Simulation summary

When the band of the Hf-O stretch of OH bonded to Hf (one mode per cell) at the reacting site after the step Hf-O-H* + ZnEt2 → Hf-O-ZnEt* + C2H6 (earlier: HfCl4 binds at O-H and loses Cl as HCl, then H2O replaces the grafted group's Cl with OH, releasing HCl (three times)) on (101) surface of α-cristobalite SiO2 with 4.9 Q³ silanols/nm² (1.6 nm² cell) is calculated with r²SCAN+rVV10 (remark: the product may have lower forms; less sure, as it couples to atoms that were held), the fraction of the band's vibrational character from the assigned motion is 50 %.